Relaxed structures from a DFT study of these cases:
- bulk wurtzite AlN; stress-free
- bulk tetragonal WSi2; stress-free
- a shorted capacitor of wurtzite AlN (0001) between WSi2(110) electrodes; 8 cation planes thick, tetragonal WSi2 strained to fit the film, abrupt single-domain model

They can include metastable forms, forms that only their symmetry keeps from distorting, and reference structures, such as a clean host or a free molecule. Many lattices were held, and may come from another functional. Learned potentials proposed many of the starting structures, and made any amorphous part.

A periodic stack of film and electrode (72 Al, 72 N, 40 Si and 20 W atoms), relaxed in r2SCAN+rVV10 with its third lattice vector free:
204
Lattice="9.302 0 0 -4.651 8.0558 0 -0.3329 0.6373 31.7771" pbc="T T T"
Al 0.014 0.023 0.049
Al 6.194 0.024 0.004
Al 1.625 2.729 0.088
Al 7.697 2.736 0.14
N 4.678 2.698 1.794
N -3.055 5.412 1.808
N 0.025 0.042 1.93
N 0.034 5.419 1.861
N 3.152 5.39 1.882
N -1.526 8.086 1.851
N 1.564 8.08 1.89
N -1.543 2.718 1.988
N 1.592 2.714 1.955
Al 1.583 0.921 2.498
Al 4.671 0.931 2.461
Al 7.766 0.917 2.507
Al 0.03 3.624 2.485
Al 3.156 3.603 2.472
Al 6.197 3.627 2.456
Al -1.521 6.297 2.457
Al 1.592 6.287 2.469
Al 4.7 6.294 2.459
N 1.585 0.922 4.384
N 4.677 0.931 4.358
N 7.775 0.92 4.391
N 0.032 3.62 4.377
N 3.143 3.611 4.367
N 6.212 3.623 4.357
N -1.52 6.298 4.355
N 1.584 6.294 4.364
N 4.689 6.295 4.36
Al -1.529 2.724 4.943
Al 1.585 2.72 4.953
Al 4.681 2.717 4.966
Al -3.07 5.405 4.959
Al 0.031 5.405 4.96
Al 3.138 5.401 4.953
Al -4.621 8.083 4.961
Al -1.517 8.085 4.963
Al 1.573 8.084 4.96
N -1.525 2.72 6.843
N 1.582 2.718 6.85
N 4.682 2.715 6.856
N -3.069 5.403 6.852
N 0.03 5.405 6.852
N 3.132 5.402 6.85
N -4.621 8.086 6.856
N -1.517 8.085 6.855
N 1.575 8.085 6.853
Al 1.582 0.927 7.44
Al 4.682 0.926 7.449
Al 7.778 0.929 7.436
Al 0.028 3.611 7.436
Al 3.132 3.612 7.443
Al 6.231 3.613 7.442
Al -1.519 6.296 7.446
Al 1.581 6.296 7.443
Al 4.682 6.296 7.444
N 1.583 0.928 9.337
N 4.681 0.928 9.34
N 7.778 0.93 9.333
N 0.028 3.612 9.332
N 3.132 3.612 9.337
N 6.23 3.612 9.335
N -1.52 6.296 9.338
N 1.58 6.298 9.338
N 4.682 6.295 9.338
Al -1.523 2.72 9.928
Al 1.579 2.721 9.924
Al 4.683 2.719 9.934
Al -3.069 5.399 9.93
Al 0.03 5.401 9.927
Al 3.129 5.402 9.927
Al -4.624 8.089 9.916
Al -1.517 8.085 9.927
Al 1.579 8.089 9.931
N -1.524 2.721 11.825
N 1.579 2.722 11.82
N 4.685 2.72 11.829
N -3.067 5.398 11.825
N 0.03 5.402 11.82
N 3.129 5.402 11.821
N -4.624 8.089 11.809
N -1.514 8.085 11.821
N 1.579 8.09 11.827
Al 1.582 0.925 12.384
Al 4.681 0.932 12.427
Al 7.783 0.931 12.405
Al 0.026 3.615 12.418
Al 3.134 3.612 12.418
Al 6.231 3.611 12.441
Al -1.518 6.295 12.419
Al 1.577 6.297 12.414
Al 4.684 6.298 12.394
N 1.584 0.921 14.271
N 4.68 0.936 14.326
N 7.787 0.932 14.303
N 0.022 3.616 14.312
N 3.129 3.612 14.311
N 6.23 3.612 14.347
N -1.518 6.296 14.314
N 1.574 6.297 14.309
N 4.684 6.297 14.285
Al -1.514 2.712 14.938
Al 1.573 2.705 14.871
Al 4.67 2.724 14.95
Al -3.074 5.416 14.922
Al 0.026 5.401 14.917
Al 3.136 5.408 14.883
Al -4.614 8.086 14.859
Al -1.526 8.088 14.893
Al 1.589 8.091 14.897
N 1.551 2.646 16.745
N -1.497 2.712 16.837
N 0.029 5.401 16.837
N 3.155 5.436 16.761
N -3.085 5.462 16.814
N -1.569 8.094 16.786
N 1.59 8.087 16.775
N 4.646 2.732 16.866
Al 1.458 0.85 17.367
Al 4.661 0.9 17.417
Al 0.092 3.601 17.447
Al 3.039 3.639 17.428
Al -1.511 6.325 17.449
Al 1.606 6.294 17.401
Al 4.664 6.396 17.437
Al 6.235 3.65 17.473
Al 7.712 0.951 17.561
Si 6.144 1.527 19.682
W 4.599 7.966 19.748
Si 1.978 1.408 19.944
Si -0.39 2.649 19.922
Si 4.306 5.238 19.892
Si -2.663 6.562 19.932
Si 1.634 6.631 19.934
Si 4.14 2.731 20.024
W 1.909 4.03 20.028
Si -0.531 5.28 19.98
W 6.53 3.968 20.135
W -0.454 7.957 20.072
N 2.883 7.646 20.742
Si 3.05 0.646 22.204
Si 7.638 0.694 22.174
W 5.358 1.947 22.237
W 0.71 1.956 22.186
Si -1.592 3.297 22.209
Si 3.037 3.319 22.194
Si 5.364 4.633 22.221
Si 0.709 4.664 22.189
W 3.093 5.987 22.158
Si -3.854 7.345 22.172
Si 0.594 7.324 22.247
W -1.618 5.99 22.263
W 1.892 4.002 24.392
W 6.546 3.973 24.446
Si 4.188 5.333 24.441
Si -2.781 6.665 24.444
Si 1.883 6.683 24.423
W 4.177 7.997 24.378
Si 1.856 1.295 24.468
Si 6.512 1.298 24.466
Si -0.453 2.614 24.471
Si 4.205 2.628 24.46
Si -0.459 5.325 24.468
W -0.48 8.008 24.472
W 0.718 1.948 26.608
W 5.34 1.988 26.62
Si 0.749 4.557 26.624
Si 5.39 4.656 26.647
W -1.629 5.988 26.641
W 3.038 6.001 26.583
Si 3.008 3.28 26.678
Si -3.954 7.358 26.687
Si 0.722 7.477 26.743
Si 3.004 0.624 26.796
Si 7.695 0.623 26.791
Si -1.617 3.26 26.812
Si -0.036 5.698 28.532
Si 4.193 5.25 28.712
Si 4.236 2.649 28.803
W 1.994 4.059 28.832
W 6.427 4.005 28.879
Si -2.74 6.7 28.914
W 4.19 7.76 28.877
W -0.625 8.087 29.014
Si 0.954 1.764 29.444
Si 1.733 7.012 29.41
Si 7.536 1.751 29.536
Si -0.433 3.797 29.711
N 4.332 1.463 31.007
N -1.791 6.982 31.006
N 2.745 4.233 31.135
N 5.934 4.239 31.149
N 1.325 6.918 31.205
N 4.355 7.003 31.167
N 1.226 1.588 31.252
N 7.407 1.591 31.336
N -0.332 4.206 31.428
Al 4.343 3.332 31.6
Al -3.392 6.054 31.63
Al 2.784 0.673 31.731
Al -0.293 6.056 31.736
Al 2.877 6.002 31.753
